Computed values

We ran PBEsol+DMFT on Fe2Zn2OSe3 in C222, #21 (on the lattice of Fe2Zn2OTe3) and found that its maximum long-time d-shell magnetic moment in the paramagnetic phase is 3.131 Bohr magnetons and its largest unscreened (instantaneous) d-shell local moment is 3.225 Bohr magnetons.